First-principles data

Rb₂Sn₂BiSb (#156) / r2SCAN+rVV10 / theoretical minimum direct energy gap: 0.36 eV / theoretical SOC-corrected band gap: 0.06 eV
ice XI (water) / HSE / theoretical minimum direct energy gap: 7.59 eV / theoretical SOC-corrected band gap: 7.39 eV [measured: H2O (ice, P63/mmc): optical gap = 7.4 eV (ultraviolet absorption edge)]
Tl3Cd2I7 (Pbam) / HSE / theoretical minimum direct energy gap: 2.59 eV / theoretical SOC-corrected band gap: 2.25 eV / theoretical Eg^dir (with SOC): 2.45 eV
C₈H₄BrNO₃ (#33) / r2SCAN+rVV10 / theoretical minimum direct energy gap: 2.83 eV
HfI₂Cl₂ (#13) / HSE / theoretical minimum direct energy gap: 3.38 eV / theoretical SOC-corrected band gap: 3.18 eV / theoretical Eg^dir (with SOC): 3.22 eV
SnW2O8 (P2/c) / r²SCAN / theoretical minimum direct energy gap: 3.39 eV / theoretical SOC-corrected band gap: 3.31 eV
C₁₇H₁₅N₃O₄S (#2) / HSE / theoretical minimum direct energy gap: 2.97 eV / theoretical SOC-corrected band gap: 2.93 eV
Ca6AsP2I3 (C2/m) / HSE / theoretical minimum direct energy gap: 2.62 eV / theoretical SOC-corrected band gap: 2.23 eV / theoretical Eg^dir (with SOC): 2.59 eV
C₇H₁₂Li₂O₁₁S (#2) / HSE / theoretical minimum direct energy gap: 3.77 eV / theoretical SOC-corrected band gap: 3.74 eV
CoGe₂F₆ (#15) / HSE / theoretical minimum direct energy gap: 5.04 eV
C7H17EuO11 (P-1) / HSE / theoretical minimum direct energy gap: 3.17 eV
K₂ReS₄ (#11) / HSE / theoretical minimum direct energy gap: 0.64 eV
C₄H₈AgNO₄S₂ (#14) / HSE / theoretical minimum direct energy gap: 3.85 eV / theoretical SOC-corrected band gap: 3.81 eV
Cs₂PtSe₂ (#71) / HSE / theoretical minimum direct energy gap: 2.53 eV / theoretical SOC-corrected band gap: 2.03 eV / theoretical Eg^dir (with SOC): 2.49 eV
C₇H₅N₃S₂ (#14) / r2SCAN+rVV10 / theoretical minimum direct energy gap: 2.18 eV
BaSrH₂Se (#63) / HSE / theoretical minimum direct energy gap: 3.44 eV / theoretical SOC-corrected band gap: 3.41 eV
Eu2Co3O8 (C2/m) / HSE / theoretical minimum direct energy gap: 2.23 eV
AgSb₂F₁₁ (#140) / r²SCAN / theoretical minimum direct energy gap: 2.36 eV / theoretical SOC-corrected band gap: 2.10 eV
Rb₂AuF₅ (#123) / HSE / theoretical minimum direct energy gap: 2.15 eV / theoretical SOC-corrected band gap: 2.21 eV / theoretical Eg^dir (with SOC): 2.21 eV
AgCuCdGeSe₄ (#82) / HSE / theoretical minimum direct energy gap: 0.82 eV / theoretical SOC-corrected band gap: 0.73 eV / theoretical Eg^dir (with SOC): 0.73 eV
monoclinic ytterbium oxyhydroxide / HSE / theoretical minimum direct energy gap: 4.64 eV
C₈H₁₆Cl₂N₄O₂ (#4) / HSE / theoretical minimum direct energy gap: 4.81 eV / theoretical SOC-corrected band gap: 4.77 eV
RbPaVO₅ (#15) / HSE / theoretical minimum direct energy gap: 2.35 eV / theoretical SOC-corrected band gap: 2.24 eV
Bi2NiMnO6 (P21/c) / HSE / theoretical minimum direct energy gap: 2.09 eV / theoretical SOC-corrected band gap: 1.84 eV